DFT results

Task: estimate the DFT-LDA result for Zn2SSe (P3m1, #156) (under biaxial strain of +0.75% in the (0001) plane).
Answer: average volume per atom 20.4 Å³ per atom

Task: estimate the GGA-PBEsol result for anatase-type SnO2 (I41/amd).
Answer: energy relative to the P6222 phase -413.2 meV atom⁻¹